DFT results

According to rev-vdW-DF2, subsurface F interstitial in Ni-terminated δ-Ni₂Si(100) (axes b < a < c, the most weakly bound atom of an adsorbed layer of 9.6 F atoms/nm² (5 per cell), with the others left on the surface, most stable site up to 2.15 Å deep) (remark: the layer reconstructs the surface, and other reconstructions may be lower; a whole plane shifted sideways, so it may depend on the slab's size) has a height of F above the clean surface's top atoms of -1.97 Å, a distance from F to the nearest Si of 1.80 Å, a distance from F to the nearest other F of the layer of 4.42 Å and a Bader charge of F of -0.87 e.